DFT results

α-cristobalite SiO2(101) with 4.9 single silanols per nm², reaction O-GaMe2* + NH2 → O-GaMe(CH2)* + NH3 (hydrogen abstraction by a radical; following O-H* + GaMe3 → O-GaMe2* + CH4; the grafted Ga is bonded to one O and one OH of the surface), 1.63 nm² cell; r2SCAN+rVV10 (remark: not checked against measurements; no other adsorption site was searched); E_ads before reaction (negative = bound): -0.55 eV
otherwise hydrogen-covered silicon (110) surface, reaction Si2H6(g) → Si2H5* + H* (dissociative adsorption) at two bonded surface atoms (bare Si and bare Si), 1.25 nm² surface cell; RPBE//r2SCAN+rVV10 (remark: not checked against measurements); reactant adsorption energy (negative if bound): 0.19 eV; E(product) − E(separated reactants): -1.57 eV
(OH + H)/Si0.5Ge0.5(100) (one Si–OH and one Ge–H per dimer, alternate sides of the row), etch step (*Ge)2(*GeH)Si(OH) + HBr(g) → (*Ge)2(*GeH)SiBr + H2O(g) (HBr replacing OH), fourfold-coordinated Si, initially 1.66 Å from O and 2.39/2.39/2.46 Å from its Ge neighbors, 1.66 Å bond dissociates, 1.22 nm² simulation cell; HSE06-D3(BJ)//r2SCAN+rVV10 with a CCSD(T) cluster correction (remark: not checked against measurements; one random arrangement of the alloy); E_ads of the reactant (negative if bound): -0.39 eV; reaction energy ΔE_r (free reactants → free products): -0.32 eV; reaction energy before product desorption (relative to isolated reactants): -0.69 eV; desorption energy of the gas-phase product: 0.37 eV